ZnMnTeO6 (space group P-31c)
functional: DFT-r2SCAN
bulk modulus B: 152 GPa

Mg2La2GeO7 (space group P-421m)
functional: an estimate of Ce³⁺'s light (r2SCAN+U ΔSCF and a learned potential's force constants, scaled to measurement)
estimated E_em (Ce³⁺, 5d→4f): 2.93 eV